Q: What does rev-vdW-DF2 give for As substituting for Sb in ZrTiAl2Sb2 (F222) (8.33% As)?
A: The density of states within about 0.4 eV of the Fermi level is 0.470 states/eV per atom.